First-principles data

2H-WS2, substitutional Mo impurity at the W site neighboring H at an interstitial site, 2H polytype, at the measured lattice, charge +1 by r²SCAN (remark: such values missed their lab check, which had only other elements) -> initial-state W 4f core-level binding energy shift relative to the pristine crystal for an atom 0.9 Å from the defect center 0.83 eV, average initial-state S 2p core-level shift (CLS, binding-energy scale) from pristine bulk for 2 atoms in the shell 2.2 Å from the defect center, lower in value of the shell's 2 environments 0.50 eV, initial-state S 2p core-level binding energy shift relative to the pristine crystal, averaged over 2 atoms at 2.2 Å from the defect center (higher value of 2 inequivalent site types at that distance) 0.58 eV, average initial-state S 2p core-level shift (CLS, binding-energy scale) from pristine bulk for 2 atoms in the shell 3.2 Å from the defect center, lower in value of the shell's 2 environments 0.38 eV, initial-state S 2p core-level binding energy shift relative to the pristine crystal, averaged over 2 atoms at 3.2 Å from the defect center (higher value of 2 inequivalent site types at that distance) 0.57 eV, initial-state W 4f core-level binding energy shift relative to the pristine crystal for an atom 3.3 Å from the defect center 0.79 eV